At the DFT (PBE) level, TiHfCN in P4/mmm (-2% biaxial strain in the (001) plane) shows a density of states within about 0.2 eV of the Fermi energy of 0.269 states/eV per atom, a mean carrier speed at the Fermi energy of 7.143 10⁵ m/s, a total energy per atom referenced to zero strain of 19.13 meV per atom and an average in-plane stress (σ$_{xx}$ + σ$_{yy}$)/2 (tensile > 0) of -14.70 GPa.